{"formula": "Ca4VF10", "sg": "No. 12", "xc": "r²SCAN+U", "m*_DOS (electrons) [m_0]": 7.2, "effective density of states in the conduction band at 300 K [cm^-3]": 4.8e+20, "ΔE to next CB (same spin) [eV]": 0.55, "valence-band hole effective mass [m_0]": 13, "hole density-of-states effective mass [m_0]": 7.2, "effective density of states in the valence band at 300 K [cm^-3]": 4.9e+20}